Task: estimate the r2SCAN result for the Ti5B6(010) surface (space group Cmmm) (outermost layer Ti, subsurface B and B).
Answer: work function 3.67 eV

Task: estimate the r2SCAN result for the ZrBe5(10-11) surface (space group P6/mmm) (outermost layer Be, subsurface Be and Be).
Answer: work function 4.35 eV

Task: estimate the r2SCAN result for the Sr3RhTi2O9(0001) surface (space group P-3m1) (outermost layer a half-occupied layer of Rh, subsurface SrO3).
Answer: work function 4.45 eV

Q: What does r2SCAN give for the MnPt8(301) surface (space group I4/mmm) (outermost layer MnPt8, subsurface MnPt8)?
A: The work function is 5.48 eV.

Q: What does r2SCAN+rVV10 give for the anti-PbO-type CoSe(001) surface (outermost layer Se, subsurface 2 Co)?
A: The work function is 4.78 eV.

Q: What does r2SCAN give for the Zr4NbC5(101) surface (space group I4/mmm) (outermost layer C, subsurface Nb)?
A: The work function is 4.64 eV.

Task: estimate the r2SCAN result for the HfCoSi(001) surface (space group Pnma) (outermost layer Co, subsurface Si).
Answer: work function 4.46 eV

Task: estimate the r2SCAN result for the (11-21) surface of ErZnTl (space group P63/mmc) (ending in half a plane of Er over ZnTl).
Answer: work function 3.88 eV

Task: estimate the r2SCAN result for the Np(100) surface (space group Pnma) (outermost layer a half-occupied layer of Np, subsurface Np).
Answer: work function 3.15 eV

Q: What does r2SCAN give for the Cu3MgFe2O8(10-11) surface (space group R-3m) (outermost layer a half-occupied layer of O, subsurface O)?
A: The work function is 6.83 eV.

Task: estimate the r2SCAN result for the filled skutterudite LaFe4Sb12(111) surface (outermost layer 4 Fe, subsurface 3 Sb).
Answer: work function 4.34 eV

Task: estimate the r2SCAN result for the La5Ti4O15(10-10) surface (space group P-3c1) (outermost layer a half-occupied layer of O, subsurface La2TiO2).
Answer: work function 2.39 eV